Calculated properties

- GeSSe (Pmn21): HSE06+D3(BJ) calculated band gap Eg 0.51 eV
- HgPbSe2 (P-4m2): HSE06 hybrid DFT calculated band gap Eg 0.76 eV
- ordered AlP0.6Sb0.4 (R3m), -1.5% biaxial strain parallel to (10-10): DFT (PBEsol) calculated band gap Eg 0.00 eV
- InN (F-43m): HSE06 hybrid DFT calculated band gap Eg 0.48 eV [measured: band gap = 0.61 eV (zincblende, direct)]
- HgMg3Te2Se2 (Amm2): DD-RSH-CAM calculated band gap Eg 2.10 eV
- KRbSnCl6 (P3m1): DD-RSH-CAM calculated band gap Eg 6.35 eV
- ScBi2InO6 (R3): HSE06 hybrid DFT calculated band gap Eg 4.10 eV
- MgHg2SeTe2 (P3m1), on the lattice of CdHg2SeTe2: PBE0 calculated band gap Eg 0.88 eV
- TeO2 (Fdd2), +2% uniaxial strain parallel to [010]: HSE06 hybrid DFT calculated band gap Eg 4.46 eV [measured: unstrained TeO2 (α, P41212): optical gap = 3.75 eV]
- ScCd3AlO6 (R3m): evGW0@PBEsol calculated band gap Eg 1.90 eV
- Na2CdGeS4 (I-42m): HSE06 hybrid DFT calculated band gap Eg 3.45 eV
- ordered InAs0.8Sb0.2 (I-4m2): AM05 calculated band gap Eg 0.00 eV
- AlVGe (P4/nmm): r2SCAN+D3(BJ)-ATM calculated band gap Eg 0.00 eV
- B3N2As (I-4m2), at 2.5 GPa: HSE12s calculated band gap Eg 1.65 eV
- CuGeP2 (I-42d), -1% biaxial strain parallel to (001): DFT-LDA calculated band gap Eg 0.00 eV
- In5AlAs6 (Pmm2): MGGAC calculated band gap Eg 1.31 eV
- L10 NbIr, -1.6% biaxial strain parallel to (110): N12 calculated band gap Eg 0.00 eV [measured: unstrained NbIr (phase not stated): band gap = 0 eV (a metal, no gap)]
- RbTe (Pbam): DD-r2SCANH calculated band gap Eg 2.13 eV
- YAgCuIn (F-43m): HSE06 hybrid DFT calculated band gap Eg 0.00 eV
- Sn3Si11 (R3m), using the Ge3Si11 cell parameters: HSE06 hybrid DFT (remark: doubtful) calculated band gap Eg 0.22 eV
- SrSi2-type BaSi2, -2.4% biaxial strain parallel to (001): SOGGA calculated band gap Eg 0.00 eV [measured: unstrained BaSi2 (orthorhombic, BaSi2 type, Pnma): band gap = 1.3 eV (300 K, indirect; one of two listed values)]
- Rb2WO2F4 (C2/m), using the K2WO2F4 cell parameters: r2SCAN meta-GGA calculated band gap Eg 2.82 eV
- ordered Sc0.5Ga0.5N (P4/nmm): HSE06 hybrid DFT calculated band gap Eg 1.48 eV
- W4Rh (R-3m): r2SCAN+SOC calculated band gap Eg 0.00 eV